Computed values

DFT-r2SCAN run on TiAs2O7 in P21/c finished: incompressibility = 31 GPa